At the HSE06 + Boltzmann transport with a constant mean free path level, LaRh3Si2 (Imma) (crystal structure from r2SCAN, cell edges c, a, b in order of increasing length) (remark: the same calculation in r2SCAN missed its lab check; so anisotropic that a polycrystal's value can lie far from the mean) shows an apparent carrier concentration from the magnitude of the mean Hall coefficient at 295 K of 0.278 ×10²² cm⁻³ and a Hall mobility per nm of mean free path at 295 K of 5.37 cm2/V·s.
At the ωB97X-D3(BJ) level, gaseous MoCp(OH)2⁻ (triplet, anion of: (cyclopentadienyl)dihydroxomolybdenum) shows a shortest centre–ligand Mo–C bond distance of 2.225 angstrom, a longest centre–ligand distance r_max(Mo–C) of 2.334 angstrom, a shortest centre–ligand Mo–O bond distance of 1.991 angstrom, a longest centre–ligand distance r_max(Mo–O) of 2.053 angstrom, a Cp(centroid)–Mo–O of 138 deg and an angle between two Mo–O bonds of 84 deg.
According to RPBE, a 2-atom Ti cluster on Cu(111) (lowest form found, unreacted with the surface) (remark: the same calculation in r2SCAN+rVV10 missed its lab check) has an average adatom–adatom binding energy per atom of the cluster, isolated-adatom reference (positive = attractive) of 0.37 eV, a ΔE for detaching one adatom to infinite separation on the surface of 0.74 eV, a formation energy per atom relative to the bulk metal of 1.50 eV and a mean adsorption energy per atom relative to free atoms (positive = exothermic) of 3.32 eV.
According to r2SCAN+rVV10, a freestanding ZrO2 membrane with (001) faces and 6 cation layers, derived from the tetragonal P42/nmc polymorph (top and bottom surfaces each with 2 HF added per 26 Å², Miller indices of the 3.6 × 3.6 × 5.2 Å cell) (remark: not checked against measurements) has an energy of the parent bulk crystal relative to the bulk monoclinic (P21/c) phase of 60.9 meV per cation.
At the DFT (r2SCAN) level, an O atom (bonded to 1 In, 1 Ga and 1 Zn; 3.00 Å from the defect) at an O vacancy holding one H (charge +1; as H on metal; the missing O was bonded to 2 Ga and 1 Zn; nearest metals Ga at 2.0 Å, Ga at 2.0 Å, Zn at 2.9 Å, Ga at 3.2 Å and Ga at 3.3 Å) in amorphous In-Ga-Zn oxide (In:Ga:Zn = 1:3:2) (remark: not checked against measurements; a learned potential made the glass; without the cell's charged background, about 0.2 eV higher per unit of positive charge; with the core hole its sign may differ) shows an O 1s binding energy shift in the initial-state approximation, relative to the O mean in the pristine film of -0.32 eV and an O 1s binding energy shift in the initial-state approximation, relative to the same atom without the defect of -0.26 eV.
According to PBE0-D3(BJ)//ωB97X-D3(BJ), the gas-phase dissociation Ni(EtCp)(OH) → Ni(EtCp) + OH (remark: not checked against measurements) has a bond dissociation energy at 0 K of 4.10 eV.
At the HSE06 (relaxed in HSE06) level, H interstitial in low-density amorphous InGaZnO4 (5.24 g/cm³) (mean across samples) (remark: a learned potential made the glass; the activation energy is too high, to judge by measurements) shows a percolation barrier for migration, referenced to the deepest site, charge +1 of 1.34 eV.
At the optB88-vdW//rev-vdW-DF2 level, the dissociation step N2H4(ad) → 2 NH2(ad) on Rh(111) initially covered with 1.9 × 10¹⁴ acac per cm² (1.57 nm² cell, acac: acetylacetonate) (remark: the same calculation in rev-vdW-DF2 missed its lab check on clean surfaces' barriers) shows an intrinsic activation energy of the surface step, from the adsorbed reactant of 0.69 eV and a reverse E_a relative to isolated adsorbed products of 1.61 eV.
According to scalar-relativistic LDA, a pair of neutral Zn and Sr atoms in vacuum (ΔE = E_pair − ΣE_atom, lowest electronic state identified) (remark: not checked against measurements) has an interaction potential at an internuclear distance of 0.25 Å of 11508.4 eV, an interaction potential at an internuclear distance of 0.3 Å of 7427.7 eV, an interaction potential at an internuclear distance of 0.35 Å of 4959.5 eV, an interaction potential at an internuclear distance of 0.4 Å of 3463.2 eV, an interaction potential at an internuclear distance of 0.45 Å of 2470.9 eV and an interaction potential at an internuclear distance of 0.5 Å of 1803.8 eV.
According to r2SCAN+rVV10, a freestanding HfO2 membrane with (001) faces and 7 cation layers, derived from the tetragonal P42/nmc polymorph (hkl relative to a 3.6 Å × 3.6 Å × 5.2 Å cell, unpassivated) (remark: not checked against measurements) has a mean bond length of surface oxygen with 2 cation neighbours of 2.02 angstrom, a mean Bader charge q_B of μ_2-O at the surface of -1.26 e, a mean bond length of surface oxygen with 4 cation neighbours of 2.24 angstrom, a mean Bader charge q_B of μ_4-O at the surface of -1.33 e, a mean bond length of surface oxygen with 3 cation neighbours of 2.13 angstrom and a mean Bader charge q_B of μ_3-O at the surface of -1.33 e.
According to r2SCAN with semicore states, an O atom (bonded to 1 In, 2 Ga and 1 Zn at 1.89 to 2.29 Å) in In-Ga-Zn oxide (amorphous, 1:2:1 metal atomic ratio) (no defects, quench #3) (remark: such values missed their lab check; a learned potential made the glass; the sign means little, as η is near 1) has a C_Q(¹⁷O) of 0.68 MHz.
According to rev-vdW-DF2, the reaction SiF2I* → SiFI* + F* on Si-terminated NbSi2(10-12) (remark: not checked against measurements) has a ΔE of reaction with adsorbates at infinite separation of 0.34 eV.
According to LC-ωPBE-D3(BJ)/SMD//B3LYP-D4, the aqueous cleavage of the In-P bond of In(OH)2(H2O)-PH2 (a cluster model of InP) by HF (3 further explicit waters, etchant at 1 mol/L, a path on which the metal first binds the new group) (remark: this method missed its lab check; includes the metal's uptake of water; the metal may hold too few waters) has a ΔG_RC relative to isolated reactants (T = 25 °C) of -17.1 kJ mol⁻¹, a free energy of activation for step 1 (hydrogen transfer) relative to the separate reactants at 25 °C of 35.5 kJ mol⁻¹, a Gibbs energy of the first intermediate relative to the separated reactants (with the bond whole and no new group other than water on the metal, 25 °C) of 2.5 kJ/mol, a G_rel of intermediate 2 after coordination of a new non-water ligand to the metal and before bond cleavage (25 °C, reference: separated reactants) of -8.4 kJ mol⁻¹, a relative Gibbs energy of TS3 (In-P scission, 25 °C, separated reactants = 0) of 5.2 kJ mol⁻¹ and a Gibbs free energy change from the separated reactants to the product complex at 25 °C of -2.9 kJ mol⁻¹.
At the PBEsol on HSE06 geometries level, Co on a lattice site (Co_Si) in silicon (Si) (charge 0, spin 1/2, about C3v symmetry, nucleus: Co with 4 Si at 2.31 to 2.33 Å, part of the defect and with the most spin) (remark: not fully relaxed; another electronic state than HSE06's; may be spin-contaminated) shows a site spin magnetisation (Voronoi-cell integration) of 0.529 electrons.
According to PBE0-D3(BJ), the gas-phase reaction InHMe2 → InHMe + Me (remark: not checked against measurements) has a bond strength as the dissociation enthalpy at T = 298 K of 258.8 kJ mol⁻¹ and a reaction entropy at 298 K and 1 bar of 149 J/(mol K).
At the harmonic transition-state theory on optB88-vdW//rev-vdW-DF2 level, the reaction Ru(C2H5)Cp(CO)2* + O* → Ru(CH3CH)Cp(CO)2* + OH* on Ru(0001) precovered with 5.0 O per nm² (1.59 nm² surface supercell) (remark: the same calculation in rev-vdW-DF2 missed its lab check on clean surfaces' barriers; may be too fast, as any rise to the separated fragments isn't counted) shows a log10 of the site-normalized forward rate constant in s⁻¹ at unit coverages, 200 °C of 1.6, a log10 of the site-normalized forward rate constant in s⁻¹ at unit coverages, 300 °C of 3.5 and a log10 of the site-normalized forward rate constant in s⁻¹ at unit coverages, 400 °C of 4.9.